Calculated properties

* 4H-carborundum (P63mc, hexagonal), C self-interstitial (C_i), net spin 2 μB at charge 0 and 1 μB at charge -1, in a metastable form at charge 0: r2SCAN + one-dimensional multiphonon theory with HSE06 coupling (remark: such values missed their lab check badly, and real capture can be far faster) direct multiphonon-emission cross section for conduction-band electron capture at 300 K, q = 0 4.5e-15 cm²
* AbA-BcB-CaC-AbA-BcB-CaC stacked 6-layer MoSe2, sites lettered from the bottom, anions in capitals: r2SCAN+rVV10 vertical distance between the adjacent surface atomic planes of layers 1 and 2, counted from the bottom 3.249 Å, vertical distance between the adjacent surface atomic planes of layers 2 and 3, counted from the bottom 3.240 Å, vertical distance between the adjacent surface atomic planes of layers 3 and 4, counted from the bottom 3.238 Å, vertical distance between the adjacent surface atomic planes of layers 4 and 5, counted from the bottom 3.239 Å, vertical distance between the adjacent surface atomic planes of layers 5 and 6, counted from the bottom 3.248 Å